Calculated properties

dissociation of adsorbed MoO2Br2 into MoOBr2* and O* on Si-terminated MoSi2(112) (tetragonal phase) bearing 6.5 CH3 per nm², lateral cell area: 1.24 nm² by harmonic transition-state theory on RPBE//rev-vdW-DF2 (remark: the layer has a lower arrangement that the search missed; the saddle has no imaginary mode on a rigid slab; the surface itself rearranges; the layer rearranges into a higher form than its reference, and a lower one may exist; may include a further rebuilding of the surface; may be too fast, as any rise to the separated fragments isn't counted) => log10 of the reaction probability per collision from the gas (300 °C, if the layer doesn't block it) -21.3
a-GeSe2, reaction Ge-Se + H2O → Ge-OH + H-Se of one molecule with one Ge-Se bond, in the product state after cleavage of one typical Ge–Se bond (length 2.4 Å, Ge–Se–Ge angle 101°, Ge center bound to 4 Se, departing Se to 2 Ge) by r²SCAN+rVV10 (remark: a learned potential made the glass) => distance from the attacked Ge to the leaving Se 4.22 Å, distance from the attacked Ge to the molecule's O 1.79 Å, distance from the molecule's O to the transferred H 3.57 Å, distance from the leaving Se to the transferred H 1.48 Å
regular Si-Si bond with added H and Cl near the interface of nitrided SiO2 on Si(001), at a depth of 1.2 Å in the Si from interface 1 by hybrid DFT (HSE06) (remark: one site in one model; shallow levels aren't counted) => stable charge across the gap of Si 0.00 e
sinoite (Si2N2O), antimony on the silicon site (Sb(Si)), total magnetization (μB): 1 for q = -2, 0 for q = -3, metastable minimum for q = -3 by HISS (remark: one charge is never the lowest (negative U); the same atoms are lower as another defect; such values missed their lab check) => emission width at 0 K (hole capture at charge -3) 0.58 eV
non-crystalline In–Ga–Zn oxide with [In]:[Ga]:[Zn] = 1:1:4, O atom (bonded to 1 Ga and 3 Zn; 3.11 Å from the defect) at an O vacancy (charge 0; the missing O was bonded to 2 Ga and 2 Zn; nearest metals Ga at 1.5 Å, Ga at 1.6 Å, Zn at 2.5 Å, Zn at 2.8 Å and Zn at 3.3 Å) by DFT (r2SCAN) (remark: such values missed their lab check; a learned potential made the glass; includes a lasting rearrangement of the glass) => quadrupole coupling C_Q of ¹⁷O -2.19 MHz, field-gradient asymmetry η 0.76
the gas-phase ligand exchange WH(O)F3 + AlH3 → WH2(O)F2 + AlH2F by ωB97X-D3(BJ) => W-F distance (reacting bond in the first reactant) 1.85 Å, W-F Mayer bond order (reacting bond in the first reactant) 1.03, Hirshfeld charge on the W in the first reactant 0.90 e, Al-H distance (reacting bond in the second reactant) 1.59 Å, Al-H Mayer bond order (reacting bond in the second reactant) 0.95, Hirshfeld charge on the Al in the second reactant 0.49 e
a-Hf2Si2O5N2, reaction Si-O + NH3 → Si-NH2 + H-O of one molecule with one Si-O bond, at a 1.6 Å bond chosen as representative, where the Si under attack is bound to 2 O and 2 N and the departing O to 1 Si and 2 Hf, that O having back bonds at 94° and 154° to the bond by PBE0-D3(BJ) on r²SCAN+rVV10 geometries (remark: barely checked against measurements; a learned potential made the glass; other bonds change too; probably about 0.2 eV too low, to judge by coupled cluster on molecules; the search is unsure in glasses with a metal; the highest of 3 saddles; includes the molecule's move from another atom, where it may react more easily; a higher saddle may lie on the way) => activation barrier (from the molecule's lowest state beside the bond) 2.23 eV
bare Ge(100) in the p(2×2) buckled-dimer reconstruction, C atom (bonded to 3 H and C; one of 2 alike) of intact adsorbed Ru(EtCp)2, coverage = 0.78/nm2 by r²SCAN ΔSCF on r²SCAN+rVV10 geometries (remark: not checked against measurements; partly dissociated, with a bond stretched by over 18%) => core-level C 1s binding-energy shift (relative to C bonded to 3 H and C in gaseous Ru(EtCp)2) -0.28 eV, initial-state part of the C 1s shift (relative to C bonded to 3 H and C in gaseous Ru(EtCp)2) 1.16 eV, final-state (screening) part of the C 1s shift (relative to C bonded to 3 H and C in gaseous Ru(EtCp)2) -1.44 eV
ZrSi2 (space group Cmcm, #63), isolated 1.83 nm thick (001) slab, 10-layer slab at 300 K, current in the [100] direction by PBEsol + non-self-consistent spin-orbit coupling on rescaled r²SCAN geometries (remark: not checked against measurements) => ballistic conductance per width 5.89 G₀/nm, ballistic conductance per cross-sectional area 0.251 ×10¹⁵ S/m², ratio to the bulk's ballistic conductance per area 0.740, ratio to the bulk's conductivity (at the same constant relaxation time) 0.467
thermal ALD of RuAl on Al/Ru-terminated RuAl(110) from Ru(dmbd)(CO)3, then Al(CH3)3, doses: 10 Pa for 2 s then 100 Pa for 10 s, with 5 s purges, dmbd: 2,3-dimethylbutadiene by a mean-field microkinetic model on RPBE//rev-vdW-DF2 (worse than guessing on published processes) (remark: this model missed its lab check; the model has no sink for the precursor's carbon, so any that stays limits growth; no growth of RuAl, with solid C favoured; that may be false, as this functional puts deposition too far uphill) => net Al growth per cycle (100 °C) 0.00 atoms/nm², net Ru growth per cycle (100 °C) 0.00 atoms/nm², net Al growth per cycle (200 °C) 0.00 atoms/nm², net Ru growth per cycle (200 °C) 0.00 atoms/nm², net Al growth per cycle (400 °C) 0.011 atoms/nm², net Ru growth per cycle (400 °C) 0.00 atoms/nm²
α-Al2O3 (0001), clean surface, reaction AlCl3* + PEt3(g) → AlCl3(PEt3)* at a top Al atom (originally bonded to 3 O), A = 1.37 nm² per surface cell by rev-vdW-DF2//r²SCAN+rVV10 (remark: not checked against measurements; a state may be metastable) => reaction energy of the ligand's uptake 0.98 eV
alpha-quartz GeO2 (space group P3_121, #152), aluminum on the germanium site neighboring aluminum on the germanium site (Al(Ge)–Al(Ge)), charge -1, spin 1/2, about C1 symmetry, nucleus: Ge with 4 O at 1.70 to 1.75 Å, 3.66 Å from the atom with the most spin by r²SCAN on HSE06 geometries (remark: the isotropic part lacks core polarization) => isotropic ⁷³Ge hyperfine coupling a 1.51 MHz, axial ⁷³Ge hyperfine coupling b (A∥ = a + 2b) -0.09 MHz
non-crystalline In–Ga–Zn oxide with [In]:[Ga]:[Zn] = 1:4:1, mean spectrum of 8 random O atoms, quenched structure 7, no defects, broadening of 1 eV, energy axis shifted so the ZnO peak matches experiment by LAK with a full core hole on r²SCAN geometries (remark: such values missed their lab check; a learned potential made the glass) => onset of the O K-edge absorption (where the cross-section reaches 0.25 Mb) 532.23 eV, centroid of the O K-edge absorption (over 528 to 548 eV) 538.69 eV, peak energy of the O K-edge absorption (the only peak) 534.9 eV
gas-phase reactant complex of MoOCl3 + (CH3)3CNH2 -> MoO((CH3)3CNH)Cl2 + HCl (protolysis), doublet spin state by PW6B95-D3(BJ)//ωB97X-D3(BJ) (remark: not checked against measurements) => enthalpy at 298 K relative to the separated reactants -143.4 kJ/mol
SiO2/4H-SiC(11-20), added Si atom (bonded to 1 C at 1.98 Å and 3 Si at 2.18 to 2.32 Å; 2.0 Å into the 4H-SiC from the interface) at Si on C's site (charge 0; 2.0 Å into the 4H-SiC from the interface) in a stack by r²SCAN ΔSCF on HSE06 geometries (remark: atoms' shifts narrowly missed their lab check; one small model of the interface; the frozen core made Si's shifts 12% too large in test molecules) => core-level Si 2p binding-energy shift (relative to the mean line inside the 4H-SiC without the defect) -1.80 eV
AlP (space group F-43m) doped with 7.6×10²⁰ cm⁻³ Se occupying 3.12% of the P sublattice, neutral dopants in a periodic supercell, undoped r2SCAN lattice parameters, without SOC by LAK on r²SCAN geometries (remark: not checked against measurements) => dopant scattering potential for electrons (rms matrix element times cell volume, between states 1.15 Å⁻¹ apart and 0.00 eV from the band edge) 69 eV Å³
wet-etch step in which HF and H3O⁺ in water jointly break the Si-O bond of the SiO2 cluster model Si(OH)3-OSi(OH)2F, with 3 extra water molecules treated explicitly, 1 mol L⁻¹ preassembled etchant, via an associative pathway by ωB97M-V/SMD//B3LYP-D4 (remark: this method missed its lab check; in ωB97M-V/SMD it lies below a neighboring minimum, so is no barrier from that side) => Gibbs energy of the second transition state relative to the separated reactants (H transfer, 25 °C) 41.5 kJ/mol, Gibbs energy of the third transition state relative to the separated reactants (Si-O breaks and H transfer, 25 °C) 42.2 kJ/mol
Mo3Si (space group Pm-3n, #223), S bound to the Mo vacancy, S coordinated by 6 Mo and 3 Si by DFT (r2SCAN) (remark: not checked against measurements) => binding energy of interstitial S to the vacancy (positive if they attract, without zero-point energy) 5.74 eV, binding energy of interstitial S to the vacancy (positive if they attract, with zero-point energy) 5.77 eV
BP on MoSSe (Se-Mo-S from the bottom) in AbA Ba stacking, sites labeled bottom to top, uppercase for anions and lowercase for cations, strained to the same lattice parameter by DFT (LDA) (remark: not checked against measurements) => theoretical band gap 0.84 eV
[BaF(OH)(H2O)4] dissolved in water, roughly pentagonal pyramidal, singlet by B3LYP-D4/C-PCM with no outer waters => O-H bond length of the most positive H 0.970 Å, zero-point energy 275.6 kJ/mol, coordination number of Ba 6
Co (space group Fm-3m, #225), adsorbed N* on the (111) facet, (332) vicinal, no reconstruction, B step close-packed with triangular microfacet, terrace 11.3 Å, θ = 1 N per 7.3 Å of step, step-bound N, Co coordination 1 (terrace), 1 (step edge), 2 (step foot) by DFT-PBEsol (remark: not checked against measurements) => energy relative to its best terrace site -0.11 eV
non-crystalline In–Ga–Zn oxide with [In]:[Ga]:[Zn] = 4:1:1, In atom (bonded to 4 O; to 5 O without the defect; 2.48 Å from the defect) at an O vacancy holding two H (charge +2; as one H on metal and a hydroxyl; the missing O was bonded to 4 In; nearest metals In at 2.1 Å, In at 2.3 Å, In at 2.5 Å, In at 2.6 Å and Ga at 3.3 Å) by DFT (r2SCAN) (remark: such values missed their lab check, which had only other elements; a learned potential made the glass) => quadrupole coupling C_Q of ¹¹⁵In -274 MHz, field-gradient asymmetry η 0.68
(V_O + F) near the interface of β-Ga2O3(-201) with overlying amorphous Al2O3, depth in a-Al2O3 = 5.0 Å, relative to interface 1 by DFT (r2SCAN) (remark: one site in one model; shallow levels aren't counted) => stable charge across the gap of β-Ga2O3 1 e
layered hexagonal AlN alloyed with Ca and Ti (16.7% and 16.7% of the cation sublattice, respectively), flat layers imposed, wz (0001) in-plane lattice, ε_∥ = -1%, 1 SQS, Al32Ca8Ti8N48 by r²SCAN+rVV10 (remark: not checked against measurements) => lattice constant a 3.217 Å, lattice constant c 4.592 Å
gaseous [AlMe2Cl]2, name: chlorodimethylaluminium dimer by binary-encounter-Bethe (BEB) theory on G0W0 levels//ωB97X-D3(BJ) (remark: this method missed its lab check) => peak total electron-impact ionization cross section 25.6 Å²
Cu2O(111) (clean surface), C atom (in CH3; bonded to 3 H, and to O of the surface) of reacted AlMe2(OiPr) (split into C4H10AlO (on Cu and O) and CH3 (on O)), coverage = 0.81/nm2 by r²SCAN+rVV10 (remark: another termination may be more stable; the surface is metastable, as it has a lower form; includes a rearrangement of the slab; other products may be lower) => bond length C-H 1.09 Å, bond length C-O (to the surface) 1.43 Å, height above the adsorbate-free surface's top heavy atom 2.1 Å
cubic BAs, carbon on the arsenic site neighboring an interstitial hydrogen atom (C(As)–H(i)), charge -1, C3v symmetry, local vibrational mode: the highest of 7 found about its light atoms, mainly a stretch of B-H by HSE06 at r²SCAN's lattice (remark: further local modes may be missing; rough, as the stretch pulls hard on its neighbours) => harmonic wavenumber (64-site cell, one k-point) 2168 cm-1
a 3-atom Nb cluster on bare cubic TaN(100), distorted by DFT-PBEsol (remark: a soft, vacancy-free slab, unlike the real crystal; the same calculation in r2SCAN+rVV10 missed its lab check; reactions weren't searched for, so a lower one may exist) => energy of a form that breaks surface bonds, relative to the lowest intact form -0.19 eV
Cl substituting for Cu at the Σ5 (310)[001] symmetric tilt grain boundary in fcc Cu, one Cl atom per 0.20 nm² of boundary, pulled along its normal at 0 K with the lateral lattice held, 40-site bicrystal 3.6 Å across at its narrowest with boundaries 12 Å apart, strain counted from the clean bicrystal's length by DFT (r2SCAN) (remark: a rearranged structure's, as its atoms slid first) => distance between the Cu-Cu neighbours that the load stretches most (at the highest stress) 3.58 Å, radius of the largest void, to the nearest nucleus (at the highest stress) 2.1 Å, largest lateral slip between neighbouring atoms (at the highest stress) 0.6 Å
vacant O site in amorphous In–Zn oxide (In:Zn = 1:2), 156-atom supercell, sample 5 by DFT (r2SCAN) (remark: a learned potential made the glass; not checked against measurements) => mean energy over all O sites, relative to the most stable form found (charge +2, each only locally relaxed) 1.48 eV
a-Sc2O3, one Kr atom by PBE0-D3(BJ) on r²SCAN+rVV10 geometries (remark: not checked against measurements; a learned potential made the glass) => solution energy at the lowest site (from the free gas, negative if bound, median over 5 cells) 2.53 eV
the gas-phase oxidative addition Pt(CH2CHCH2)2 + N2H4 → Pt(CH2CHCH2)2(NH2)2 by transition-state theory with Eckart tunneling on PW6B95-D3(BJ)//ωB97X-D3(BJ) (remark: the same calculation in ωB97M-V missed its lab check on rates; spin-contaminated; may be far slower at low pressure) => log10 of the rate constant in cm³ molecule⁻¹ s⁻¹ (100 °C, high-pressure limit) -44.2, log10 of the rate constant in cm³ molecule⁻¹ s⁻¹ (200 °C, high-pressure limit) -37.8, log10 of the rate constant in cm³ molecule⁻¹ s⁻¹ (300 °C, high-pressure limit) -33.5, log10 of the rate constant in cm³ molecule⁻¹ s⁻¹ (400 °C, high-pressure limit) -30.5